We ran r2SCAN with a full core hole on the O atom (of those within 4 Å) whose 1s level changes most at an O vacancy (charge +2) in amorphous oxide with a metal composition of In:Ga:Zn = 1:2:1 (remark: such values missed their lab check; a learned potential made the glass; some sites include a lasting rearrangement of the glass) and found that its centroid of the O K-edge absorption (over 528 to 548 eV, with 1 eV broadening, calibrated to ZnO's measured peak, highest of 16 sites) is 538.99 eV, its scatter (1σ) of the centroid of the O K-edge absorption (over 16 sites) is 0.25 eV, its shift of the onset of the O K-edge absorption (relative to the same atom without the defect, mean over 16 sites) is -0.09 eV, its shift of the onset of the O K-edge absorption (relative to the same atom without the defect, lowest of 16 sites) is -0.83 eV, its shift of the onset of the O K-edge absorption (relative to the same atom without the defect, highest of 16 sites) is 0.51 eV and its scatter (1σ) of the shift of the onset of the O K-edge absorption (over 16 sites) is 0.36 eV.
When O at an interstitial site in amorphous In-Ga-Zn oxide (In:Ga:Zn = 4:1:1 at. ratio) (charge -1, with O bonded to In at 2.08 Å, In at 2.12 Å, In at 2.29 Å) is calculated with r²SCAN (remark: a learned potential made the glass), the Bader charge of that O is -1.09 e.